Calculated properties

| Formula | Symmetry | Case | Functional | Result | measured |
|---|---|---|---|---|---|
| Sr$_2$CaAs$_2$ | Ibam | - | r2SCAN+rVV10 | mean phonon frequency (Sr) 100 cm-1; mean phonon frequency (Ca) 190 cm-1; mean phonon frequency (As) 126 cm-1 | - |
| MgNi$_4$CoO$_8$ | P$\bar{1}$ | - | hybrid DFT (HSE06) | electronic permittivity 5.55; refractive index 2.36; birefringence 0.669; reflectance below the gap 0.163; electronic polarisability 20.1 Å³ per formula unit | - |
| ZnAl2O4 spinel | Fd-3m | at 300 K | DFT (r2SCAN) | lattice thermal conductivity 29 W/(m K); isotopically pure lattice thermal conductivity 30 W/(m K); lattice thermal conductivity in 100 nm grains 15 W/(m K); lattice thermal diffusivity 9.8 mm²/s; isochoric heat capacity 2.98 MJ/(m³ K); heat capacity weighted anharmonic linewidth percent of frequency 0.79 | thermal conductivity 27.3 W/(m K) (ceramic, 97.0% dense, xenon flash) |
| V$_2$Si$_4$O$_{11}$ | P$\bar{1}$ | - | r2SCAN+U | mean on site force constant (V) 288 N/m; mean on site force constant (Si) 767 N/m; mean on site force constant (O) 360 N/m | - |